DFT results

a 6-atom Pd cluster on graphene, unreacted with the surface
functional: rev-vdW-DF2
remark: the same calculation in r2SCAN+rVV10 missed its lab check
energy of the heaped or upright form less the flat-lying form: -1.82 eV

MoCl₄ + SiI₃ → MoCl₃ + SiClI₃ reaction with all species adsorbed on the Si-terminated (112) surface of the tetragonal phase of MoSi₂
functional: harmonic transition-state theory on RPBE//rev-vdW-DF2
remark: the surface itself rearranges; further bonds break past the saddle
200 °C forward rate constant per site at unit coverages, log10(k/s⁻¹): 5.8
300 °C forward rate constant per site at unit coverages, log10(k/s⁻¹): 7.0
400 °C forward rate constant per site at unit coverages, log10(k/s⁻¹): 7.9

gas-phase dissociation GaCl2(OMe)⁻ → GaCl2⁻ + OCH3
functional: ωB97M-V//ωB97X-D3(BJ)
remark: not checked against measurements
dissociation energy at 0 K: 1.98 eV

reaction MoCp(CO)2* → MoCp(CO)* + CO* on Mo(110)
functional: harmonic transition-state theory on rev-vdW-DF2
remark: this method missed its lab check on barriers; close to its periodic image, so may depend on the cell's size
log₁₀(k_−1/s⁻¹), reverse step, per site with θ = 1 for each reacting adsorbate, T = 300 °C: 10.5

polar o-HfO₂ co-doped on the cation sublattice with In (3.12%) and Nb (3.12%), zero external stress, random alloy modelled by one Hf₃₀InNbO₆₄ SQS
functional: r²SCAN+rVV10
mass density ρ: 10.324 g/cm³
effective polar phonon frequency: 309 cm^-1

the gas-phase reaction SnCp2 + H2O → SnCp(OH) + CpH
functional: ωB97M-V//PBE0-D3(BJ)
remark: not checked against measurements
ΔrH(298 K): 20.7 kJ/mol
Gibbs energy change on reaction at 298 K and 1 bar: 10 kJ/mol
Gibbs energy change on reaction at 500 K and 1 bar: 2 kJ/mol
Gibbs energy change on reaction at 700 K and 1 bar: -7 kJ/mol

β-Ga₂O₃, Cr_Ga, charge +2, spin 1/2, on the Ga site with 4 O at a mean 1.84 Å, about Cs symmetry, nucleus: Ga with 4 O at 1.82 to 1.92 Å, 3.06 Å from the atom with the most spin, mean of 2 alike
functional: PBEsol on HSE06 geometries
⁶⁹Ga nuclear quadrupole coupling eQV_zz/h: 34.9 MHz
Voronoi atomic spin population ρ: 0.007 electrons

N2O adsorbed on amorphous Al2O3 with 7.2 OH per nm², coverage 0.90 per nm², intact
functional: rev-vdW-DF2//r²SCAN+rVV10
remark: not checked against measurements; one small patch, and a learned potential made the glass; the surface is metastable, as it has a lower form
electronic adsorption energy ΔE_ads, exothermic negative: -0.37 eV

low-cristobalite SiO₂(101) carrying 4.9 surface-bound NH₂ species per nm², RuO4 adsorbed, 1.63 nm² surface unit cell
functional: r²SCAN+rVV10
remark: the slab has a lower form; the surface is metastable, as it has a lower form
μ_cell(after adsorption) − μ_cell(before adsorption), positive for the positive end outward: -0.44 e Å
zero-point energy correction to the adsorption energy: 0.02 eV
harmonic adsorption entropy at 250 °C and 1 bar: -147 J/(mol K)

substitutional vanadium at the Mo site with an adjacent H adatom in free-standing monolayer 2H-MoS₂
functional: rev-vdW-DF2
remark: a lower bound, as the guest's own compounds aren't counted; not checked against measurements
formation energy E_f (q = 0, Mo-rich, μ_V from bcc V, μ_H from H₂ gas): 0.39 eV
formation energy E_f (q = 0, S-rich, μ_V from bcc V, μ_H from H₂ gas): -2.28 eV

Si₄O₅N₂ in non-crystalline form, reaction Si-O + NH3 → Si-NH2 + H-O of one molecule with one Si-O bond, pre-reactive complex, one typical scissile bond (1.61 Å), attack at Si bearing 3 O and 1 N, leaving-group O attached to 2 Si, angle at O of 131°
functional: r²SCAN+rVV10
remark: a learned potential made the glass
Bader effective charge of the Si being attacked: 3.23 e
leaving O Bader charge: -1.63 e
Bader charge q of the N from the incoming molecule: -1.45 e
net atomic charge of the transferred H from Bader analysis: 0.52 e

amorphous In-Zn mixed oxide with a molar In-to-Zn ratio of 1:2, In atom (neighbours O at 2.05, 2.12, 2.17 and 2.20 Å; nearest metal Zn at 2.93 Å; 2.05 Å from the defect) at an O vacancy (charge +1; the missing O was bonded to 1 In and 2 Zn; nearest metals Zn at 1.9 Å, Zn at 1.9 Å, In at 2.1 Å, Zn at 3.3 Å and Zn at 3.4 Å)
functional: HSE06 on r²SCAN geometries
remark: a learned potential made the glass; this form is never the stable one in HSE06
s-channel spin population in the atom's projector augmented-wave sphere: 0.027 electrons
α minus β p-electron population in the atom's PAW sphere: 0.025 electrons
net spin of d character in the atom's projector augmented-wave sphere: 0.013 electrons

am-InGaZnO₄, O atom (of a hydroxyl; neighbours In at 2.05 Å (which has 5 O), In at 2.15 Å (6 O); H at 0.999 Å; 1.0 Å from the defect) at an O vacancy holding two H (charge +2; as one H on metal and a hydroxyl; the missing O was bonded to 3 In and 1 Zn; nearest metals Zn at 1.7 Å, In at 2.2 Å, In at 2.3 Å, In at 2.5 Å and Zn at 3.0 Å)
functional: r2SCAN
remark: not checked against measurements; a learned potential made the glass; without the cell's charged background, about 0.2 eV higher per unit of positive charge; with the core hole its sign may differ
ΔEB(O 1s, initial state) with respect to the pristine-film O average: -0.05 eV
O 1s binding energy shift in the initial-state approximation, relative to the same atom without the defect: 0.31 eV

fcc-Ir(111)/C40-TaSi₂(0001) interface, from bottom to top, 3:1 cell coincidence, strain no more than 0.7%, close-packed rows aligned
functional: PBEsol + SOC + Landauer transport
remark: the same calculation in r2SCAN missed its lab check on sharp joins of pure metals; an idealized interface
resistance-area product: 2.32 fΩ m²
⟨R⟩ for electrons impinging from the bottom Ir lead: 86.3 %
R̄ for electrons incident from the upper TaSi₂: 27.8 %
Landauer conductance per unit cross-sectional area: 0.2460 ×10¹⁵ S/m²

the gas-phase reaction Li(thd) → Li + thd, thd: 2,2,6,6-tetramethyl-3,5-heptanedionato
functional: PBE0-D3(BJ)
Li-O bond length to the leaving ligand in the reactant: 1.765 Å
overall Wiberg-Mayer bond order between the leaving ligand and the rest of the complex: 0.26
sum of Bader atomic charges over the leaving ligand in the reactant: -0.91 e
ΔE_elec for dissociation into unrelaxed fragments: 521 kJ/mol

Nb–O bond cleavage in NbO(OH)₂-ONbO(OH)₂ (a cluster model of Nb₂O₅) by H₃PO₄ in aqueous solution, 3 additional explicit waters, etchant concentration 1 mol/L, via initial coordination of the entering group to the metal
functional: LC-ωPBE-D3(BJ)/SMD//B3LYP-D4
remark: this method missed its lab check; in ωB97M-V/SMD it lies below a neighboring minimum, so is no barrier from that side; includes the metal's uptake of water; the metal may hold too few waters; forms with a further bridge, which can be much lower, were left out
Gibbs free energy of the second transition state (H transfer) relative to the separated reactants at 25 °C: -11.5 kJ/mol
G(TS4) − G(separated reactants) for Nb-O cleavage at 25 °C: -7.6 kJ/mol

amorphous In-Ga-Zn oxide (In:Ga:Zn = 1:3:2), Zn atom (bonded to 4 O; 2.68 Å from the defect) at interstitial H (charge +1; as a hydroxyl; nearest metals Ga at 2.5 Å, In at 2.6 Å, Zn at 2.7 Å, Ga at 2.9 Å and Ga at 3.3 Å)
functional: HSE06 on r²SCAN geometries
remark: such values missed their lab check; a learned potential made the glass; the sign means little, as η is near 1
zinc-67 quadrupolar coupling C_Q: -25.5 MHz

an adlayer of atomic I on Sc/Si-terminated ScSi(010) (axes c < a < b), 1.16 nm² cell
functional: RPBE//rev-vdW-DF2
remark: not checked against measurements; at best metastable in rev-vdW-DF2; a forced packing, past saturation; the program warned about an electronic state
average formation energy per adsorbate at a coverage of 7.7 nm⁻², relative to gas-phase I2: -1.28 eV

BN (F-43m), intrinsic stacking fault (ISF) on (111), n = 2×10²⁰ cm⁻³
functional: PBEsol on r²SCAN geometries
remark: not checked against measurements
fault energy per unit area: 187 mJ/m²

the Σ17 (410)[001] symmetric tilt grain boundary in diamond-cubic Ge
functional: r2SCAN
remark: from thin grains and few k-points, so it can be tenths of an eV off
calculated band gap: 0.56 eV

amorphous Ga-Zn mixed oxide with a molar Ga-to-Zn ratio of 1:5, O atom (bonded to 5 Zn; 3.94 Å from the defect) at interstitial H (charge -1; as a hydroxyl; nearest metals Ga at 2.4 Å, Zn at 2.5 Å, Zn at 2.5 Å, Zn at 2.6 Å and Zn at 3.0 Å)
functional: r2SCAN
remark: such values missed their lab check; a learned potential made the glass; it may ionize in a larger cell; metals trap two of the electrons, and in HSE06 such forms are almost never as stable as charge +1; includes a lasting rearrangement of the glass
oxygen-17 quadrupolar coupling C_Q: 1.68 MHz
EFG asymmetry parameter η: 0.67

intermediate in the aqueous cleavage of the Si-C bond of SiF-CH2 at a corner of the cage Si4(CH2)6, whose other corners bear H (a cluster model of SiC) by HF, 3 further explicit waters, etchant at 1 mol/L, associative path; at this point: adduct
functional: ωB97M-V/SMD//B3LYP-D4
Wiberg bond index of the Si–C bond to the leaving group: 0.67
IAO partial charge of the central Si: 1.63 e
q_IAO(leaving C): -1.10 e

interstitial H in amorphous In-Ga-Zn-O with an In:Ga:Zn atomic ratio of 2:2:1, 168-atom cell, configuration 7, Fermi energy at the conduction band edge, ½H₂ reference
functional: r2SCAN
remark: a learned potential made the glass; not checked against measurements
E_form (q = +1, most stable site): -1.19 eV
most-stable-site formation energy (charge -1, only hydridic H counted at -1): 0.83 eV

β-ZrF₄ (-111) surface, reaction Zr* + 4 F* + 2 Hhfac(g) → Zr vacancy + ZrF2(hfac)2(g) + 2 HF(g) at a top Zr atom (originally bonded to 6 F), surface unit cell of 1.80 nm²
functional: rev-vdW-DF2//r²SCAN+rVV10
remark: r2SCAN+rVV10 missed its lab check on which materials etch
overall reaction energy per atom removed: 1.81 eV